Computed values

r2SCAN gives a •Si≡O_3 centre near the Si(001)/SiO2 interface (model 2) (2.6 Å into the amorphous SiO2 from interface 1, total charge 0, reaction: Si-H + HCl → Si-Cl + H2) (remark: one path at one site in one model; not checked against measurements) an energy of the initial state with respect to a lone neutral passivated site and a free HCl molecule of -0.03 eV, a saddle-point energy measured from the neutral passivated site and a gas-phase HCl molecule at infinite separation of 1.92 eV, an E_FS relative to isolated neutral passivated site + HCl(g) of -0.44 eV and an E(separated products) − E(separated reactants) of -0.43 eV.
HSE06 gives Si dangling bond back-bonded to two N and one O near the Si4O5N2/Si(001) interface (1.9 Å into the amorphous Si4O5N2 from interface 1, total charge 0, reaction: Si-H + HCl → Si-Cl + H2) (remark: one path at one site in one model; not checked against measurements) an energy of the initial state with respect to a lone neutral passivated site and a free HCl molecule of 0.04 eV, a saddle-point energy measured from the neutral passivated site and a gas-phase HCl molecule at infinite separation of 1.93 eV, an E_FS relative to isolated neutral passivated site + HCl(g) of -0.21 eV and an E(separated products) − E(separated reactants) of -0.24 eV.